First-principles data

Compound  Space group  System  Theory  Result
Hg2MgSeTe2  P3m1  on the lattice of Hg2CdSeTe2  PET-MAD-S 1.6 (machine-learned potential)  elastic constant C44 10.83 GPa; Poisson's ratio (Hill average) 0.346; longitudinal speed of sound in a polycrystal 2.922 km/s; transverse speed of sound in a polycrystal 1.418 km/s; elastic Debye temperature 147.4 K
Fe3Co3Ni2  P4mm  -  MACE-MPA-0 (machine-learned potential)  elastic constant C44 133.7 GPa; Poisson's ratio (Hill average) 0.330
Sc2FeZn4Ge2  I4/mmm  on the lattice of Sc2FeAl4Ge2  MACE-MPA-0 (machine-learned potential)  elastic constant C44 42.27 GPa; Poisson's ratio (Hill average) 0.318; longitudinal speed of sound in a polycrystal 5.087 km/s; transverse speed of sound in a polycrystal 2.629 km/s; elastic Debye temperature 339.8 K
Ag9Li  #83  -  SevenNet-0 (machine-learned potential)  elastic constant C44 23.33 GPa; Poisson's ratio (Hill average) 0.404; longitudinal speed of sound in a polycrystal 3.336 km/s; transverse speed of sound in a polycrystal 1.340 km/s; elastic Debye temperature 173.3 K
CuSnSb2  #122  -  PET-OMAD-S (machine-learned potential)  elastic constant C44 8.54 GPa; Poisson's ratio (Hill average) 0.448
SnPb2S3  P-3m1  -  PBEsol  elastic constant C44 51.57 GPa; Poisson's ratio (Hill average) 0.265; longitudinal speed of sound in a polycrystal 3.871 km/s; transverse speed of sound in a polycrystal 2.189 km/s; elastic Debye temperature 247.7 K
Mn2Ti2CSi2  #139  fixed Mn2Zr2CSi2 cell  PET-OMat-S (machine-learned potential)  elastic constant C44 44.80 GPa; Poisson's ratio (Hill average) 0.232; longitudinal speed of sound in a polycrystal 6.142 km/s; transverse speed of sound in a polycrystal 3.629 km/s; elastic Debye temperature 496.2 K
FeIn5  #140  -  PET-OMat-S (machine-learned potential)  elastic constant C44 16.52 GPa; Poisson's ratio (Hill average) 0.291; longitudinal speed of sound in a polycrystal 3.072 km/s; transverse speed of sound in a polycrystal 1.669 km/s; elastic Debye temperature 196.1 K
Ba4SbAsBr2  #119  -  PET-OMat-S (machine-learned potential)  elastic constant C44 9.48 GPa; Poisson's ratio (Hill average) 0.238; longitudinal speed of sound in a polycrystal 2.960 km/s; transverse speed of sound in a polycrystal 1.735 km/s; elastic Debye temperature 165.4 K
Cs2IrBr5  #123  -  MACE-MPA-0 (machine-learned potential)  elastic constant C44 3.48 GPa; Poisson's ratio (Hill average) 0.245; longitudinal speed of sound in a polycrystal 1.831 km/s; transverse speed of sound in a polycrystal 1.064 km/s; elastic Debye temperature 103.2 K
CdZn2HgTe4  #82  -  PET-MAD-S 1.6 (machine-learned potential)  elastic constant C44 24.35 GPa; Poisson's ratio (Hill average) 0.318; longitudinal speed of sound in a polycrystal 3.259 km/s; transverse speed of sound in a polycrystal 1.684 km/s; elastic Debye temperature 177.3 K
AgCu2VSe4  #111  -  MACE-MPA-0 (machine-learned potential)  elastic constant C44 8.06 GPa; Poisson's ratio (Hill average) 0.282; longitudinal speed of sound in a polycrystal 2.880 km/s; transverse speed of sound in a polycrystal 1.588 km/s; elastic Debye temperature 179.9 K
K2LiCrH6  #164  -  MACE-MPA-0 (machine-learned potential)  elastic constant C44 1.91 GPa; Poisson's ratio (Hill average) 0.272; longitudinal speed of sound in a polycrystal 3.950 km/s; transverse speed of sound in a polycrystal 2.209 km/s; elastic Debye temperature 303.7 K
InAl3N2As2  #160  -  MACE-MPA-0 (machine-learned potential)  elastic constant C44 31.86 GPa; Poisson's ratio (Hill average) 0.350; Vickers hardness (empirical estimate) 4.631 GPa; longitudinal speed of sound in a polycrystal 5.492 km/s; transverse speed of sound in a polycrystal 2.635 km/s; elastic Debye temperature 339.4 K
Au2AlGaO4  #166  fixed Ag2AlGaO4 cell  MACE-MPA-0+D3(BJ) (machine-learned potential)  elastic constant C44 35.96 GPa; Poisson's ratio (Hill average) 0.331; longitudinal speed of sound in a polycrystal 4.989 km/s; transverse speed of sound in a polycrystal 2.509 km/s; elastic Debye temperature 368.9 K
LaNiRuGe2  #119  -  MACE-MPA-0 (machine-learned potential)  elastic constant C44 57.56 GPa; Poisson's ratio (Hill average) 0.286; longitudinal speed of sound in a polycrystal 4.261 km/s; transverse speed of sound in a polycrystal 2.331 km/s; elastic Debye temperature 293.5 K
MgMnCoPt  #216  fixed MgMnRhPt cell  HSE06  elastic constant C44 70.15 GPa; largest spin moment on one atom 4.261 μB; Poisson's ratio (Hill average) 0.326; longitudinal speed of sound in a polycrystal 4.234 km/s; transverse speed of sound in a polycrystal 2.152 km/s; elastic Debye temperature 291.9 K
Mg3Hg3Se5Te  P3m1  on the lattice of Cd3Hg3Se5Te  MACE-MPA-0 (machine-learned potential)  elastic constant C44 12.91 GPa; Poisson's ratio (Hill average) 0.293; longitudinal speed of sound in a polycrystal 3.143 km/s; transverse speed of sound in a polycrystal 1.701 km/s; elastic Debye temperature 178.6 K
Fe5Al2C3  R-3m  -  SevenNet-l3i5 (machine-learned potential)  elastic constant C44 63.75 GPa; Poisson's ratio (Hill average) 0.359; longitudinal speed of sound in a polycrystal 6.488 km/s; transverse speed of sound in a polycrystal 3.046 km/s; elastic Debye temperature 472.9 K
Ta5V2  R-3m  -  PET-OMat-S (machine-learned potential)  elastic constant C44 33.01 GPa; Poisson's ratio (Hill average) 0.418; longitudinal speed of sound in a polycrystal 3.970 km/s; transverse speed of sound in a polycrystal 1.492 km/s; elastic Debye temperature 196.1 K
MgSc2SiN4  I-42m  on the lattice of MgGa2SiN4  PBEsol  elastic constant C44 53.88 GPa
AuCo2InSn4  #164  -  MACE-MPA-0 (machine-learned potential)  elastic constant C44 34.75 GPa; Poisson's ratio (Hill average) 0.301; longitudinal speed of sound in a polycrystal 3.808 km/s; transverse speed of sound in a polycrystal 2.030 km/s; elastic Debye temperature 245.2 K
MoFe2Pt3  #123  -  EAM (force field)  elastic constant C44 73.16 GPa; Poisson's ratio (Hill average) 0.387; longitudinal speed of sound in a polycrystal 4.107 km/s; transverse speed of sound in a polycrystal 1.766 km/s; elastic Debye temperature 247.8 K
CaGeSe2  #227  -  PBEsol  elastic constant C44 24.18 GPa; median energy of the optical transitions 3.819 eV; Poisson's ratio (Hill average) 0.242; longitudinal speed of sound in a polycrystal 4.759 km/s; transverse speed of sound in a polycrystal 2.775 km/s; elastic Debye temperature 318.7 K
Ti3Ru2Cu  #123  -  PET-MAD-S 1.6 (machine-learned potential)  elastic constant C44 67.39 GPa; Poisson's ratio (Hill average) 0.290; longitudinal speed of sound in a polycrystal 5.419 km/s; transverse speed of sound in a polycrystal 2.949 km/s; elastic Debye temperature 401.5 K
PrPtPdMg  #186  -  PET-OMat-S (machine-learned potential)  elastic constant C44 36.06 GPa; Poisson's ratio (Hill average) 0.329; longitudinal speed of sound in a polycrystal 3.803 km/s; transverse speed of sound in a polycrystal 1.922 km/s; elastic Debye temperature 231.4 K
In2Ga2PSb3  #166  -  r2SCAN  elastic constant C44 30.34 GPa; Poisson's ratio (Hill average) 0.317; longitudinal speed of sound in a polycrystal 3.858 km/s; transverse speed of sound in a polycrystal 1.998 km/s; elastic Debye temperature 230.8 K
Cd4HgTe2Se3  Cm  -  SevenNet-l3i5 (machine-learned potential)  elastic constant C44 10.69 GPa; Poisson's ratio (Hill average) 0.351; longitudinal speed of sound in a polycrystal 3.058 km/s; transverse speed of sound in a polycrystal 1.464 km/s; elastic Debye temperature 153.4 K
Ir2NiSn  #123  -  SevenNet-0 (machine-learned potential)  elastic constant C44 51.13 GPa; Poisson's ratio (Hill average) 0.393; longitudinal speed of sound in a polycrystal 4.209 km/s; transverse speed of sound in a polycrystal 1.767 km/s; elastic Debye temperature 240.3 K
LuVN2  #194  fixed LuNbN2 cell  r2SCAN  elastic constant C44 100.9 GPa; Poisson's ratio (Hill average) 0.196; longitudinal speed of sound in a polycrystal 5.954 km/s; transverse speed of sound in a polycrystal 3.662 km/s; elastic Debye temperature 529.9 K
Ti6InGaN2  P4/mmm  -  PET-OMAD-S (machine-learned potential)  elastic constant C44 48.98 GPa; Poisson's ratio (Hill average) 0.352; longitudinal speed of sound in a polycrystal 6.026 km/s; transverse speed of sound in a polycrystal 2.881 km/s; elastic Debye temperature 401.8 K
TaAlCo3Ni  #160  -  EAM (force field)  elastic constant C44 55.82 GPa; Poisson's ratio (Hill average) 0.331; longitudinal speed of sound in a polycrystal 5.078 km/s; transverse speed of sound in a polycrystal 2.550 km/s; elastic Debye temperature 361.4 K